{"formula": "monoclinic GaLiO4Si", "sg": "#12", "case": "P = 8 GPa", "xc": "DFT (PBEsol)", "average electron effective mass [m_e]": 0.42}
{"formula": "double perovskite NiO6Sr2W", "sg": "#87", "case": "P = 10 GPa", "xc": "DFT (PBE)", "magnetic moment [μ_B/atom]": 0.20}
{"formula": "hexagonal barium silver arsenide (BaAgAs)", "sg": "#194", "xc": "HSEsol", "computed lowest direct band-gap energy E_dir [eV]": 0.524}
{"formula": "triclinic As2CsF12Tl", "sg": "#2", "xc": "PET-MAD-S 1.6 (machine-learned potential)", "remark": "without LO-TO splitting", "highest-frequency Γ mode without LO–TO splitting [cm^-1]": 724}
{"formula": "orthorhombic Ge2PbSi", "sg": "#25", "case": "uniaxial strain ε = -1.6% along [100]", "xc": "DFT (PBEsol)", "near-Fermi-level density of states (DOS, window half-width ≈ 0.2 eV) [states/eV per atom]": 0.086, "strain energy per atom [meV atom⁻¹]": 1.881, "uniaxial stress (+ tensile, − compressive) [GPa]": -1.340}
{"formula": "rhombohedral AlB3N2P2", "sg": "#160", "case": "at the lattice parameters of AlB3N2As2", "xc": "DFT (PBEsol)", "average distance from each atom to its closest neighbor [Å]": 1.851, "average nearest-neighbor distance at the 4-coordinate P site [Å]": 1.972}
{"formula": "rhombohedral AuLuSSe", "sg": "#160", "xc": "DFT (PBE)", "theoretical density [g/cm³]": 8.189, "average distance from each atom to its closest neighbor [Å]": 2.599, "unit cell dimension a [Å]": 4.151, "lattice constant c [Å]": 19.69, "average nearest-neighbor distance at the 6-coordinate Lu site [Å]": 2.862}
{"formula": "CsTlPtCl3Br3", "sg": "R3m", "xc": "PET-MAD-S 1.6 (machine-learned potential)", "elastic stiffness c44 [GPa]": 4.68}